Calculated properties

| formula | symmetry | theory | remark | mixing energy relative to Ba$_2$HfPbO$_6$ and Ba$_2$HfZrO$_6$ in the P4/mmm structure [meV atom⁻¹] |
|---|---|---|---|---|
| Ba4Hf2ZrPbO12 | I4/mmm | SevenNet-l3i5+D3(BJ) (machine-learned potential) | doubtful: the cell and its end members may not have kept one structure | -4.775 |